Simulation summary

B5P3AsSb (R3m, no. 160) was studied in TASK, where its electron band mass equals 0.31 m_0.